Calculated properties

optB88-vdW//rev-vdW-DF2 gives the reaction Ir(CH2CHCHCH2)* + O* → Ir* + CH2CHCHCH2O* on Ir(211) (remark: the same calculation in rev-vdW-DF2 missed its lab check; the saddle is only one stage's, and another may be higher; a much lower path may exist; DFT didn't follow the whole path) an activation energy relative to the separately adsorbed reactants of 2.82 eV.